{"formula": "MgYZr2C", "sg": "P4/mmm", "xc": "r²SCAN", "ρλ product along [001] [10⁻¹⁶ Ω m²]": 19.86}
{"formula": "diyttrium carbide electride", "case": "+3% [11-20]/[1-100] shear strain", "xc": "PET-OMat-S (machine-learned potential)", "lowest zone-centre optic mode frequency (negative when imaginary) [cm^-1]": 128.9}
{"formula": "InGaPAs", "sg": "R3m", "case": "-1.5% biaxial strain in the (0001) plane", "xc": "r²SCAN", "total energy per atom referenced to zero strain [meV atom⁻¹]": 5.206, "direction-averaged in-plane stress σ_ip (positive for tension) [GPa]": -2.347}
{"formula": "W2S3Te", "sg": "P3m1", "case": "+1% [11-20] uniaxial strain", "xc": "vdW-DF2", "V/N [Å³ per atom]": 22.5}